Computed values

crystal & symmetry & system & method & result \\
\hline
NZr$_{4}$ & #64 & dilute-limit Cu incorporation & DFT-r2SCAN & dissolution energy of copper 1.74 eV; Cu solution enthalpy at saturation 2.34 eV; ΔV$_{rel}$(Cu) -8.7 Å^3; heat of solution at saturation minus that from the element 0.60 eV \\
Be$_{4}$MoNb & #164 & H interstitial ($\mathrm{H_{i}}$) & DFT-r2SCAN & binding energy of a single interstitial H atom 0.02 eV; ΔV on adding one H atom 2.6 Å^3; change in the cell's net magnetic moment due to a single hydrogen interstitial 0.00 Bohr magnetons \\
C$_{6}$HfZr$_{5}$ & #12 & - & DFT-r2SCAN & magnetic moment per atom 0.00 μB/atom \\
O$_{6}$Sc$_{3}$Y & #206 & - & HSEsol & calculated band gap E$_{g}$ 5.41 eV \\